DFT results

formula & system & method & remark & result \\
\hline
polar Pca2₁ phase of HfO2 with 12.5 cat.% Al and 12.5 cat.% Nb & stress-free, one quasi-random Hf24Al4Nb4O64 cell, uniform polarization reversal with oxygen crossing the cation planes, through Pbcm & PBEsol & not checked against measurements & barrier height for polarization switching 151.7 meV per formula unit; end-point energy difference of the switching path (final minus initial) at fixed dopant arrangement 5.1 meV per formula unit; half of the polarisation reversal 2P_s along the c-axis 81.3 μC/cm2 \\
AlMe2(OiPr) adsorbed on bare NiSi(010), in the setting Pnma, whose b is the shortest axis & coverage 0.44 per nm², intact & vdW-DF2 & the thin slab distorts; the surface is metastable, as it has a lower form; at best metastable, as a reacted form is lower in r2SCAN+rVV10 & shortest O_ads–Si_surf bond distance 1.79 angstrom \\